DFT results

r2SCAN+rVV10 run on amorphous SiO2 surface with 1.4 free OH/nm², etch step (*O)SiF3 + HF(g) + HF(g) → *OH + HF(g) + SiF4(g) (HF breaking the last Si-O back bond, with a second HF as the proton's relay; once the site has reacted with 2 HF), Si site with initial Si-F bond lengths of 1.56, 1.57 and 1.58 Å and Si-O of 1.59 Å, cleavage of the 1.59 Å bond, 1.45 nm² surface cell (remark: this method missed its lab check on barriers; a higher saddle may lie on the way; one patch of a glass that a learned potential made; one site of one small amorphous model; the surface is metastable, as it has a lower form) finished: barrier height ΔE‡ above the adsorbed pre-reaction complex = 0.97 eV, transition state energy ETS referenced to the free reactants = -0.28 eV, reverse barrier from the adsorbed products = 0.68 eV, overall Ea (max. rise from any state to a later one, incl. desorption) = 1.30 eV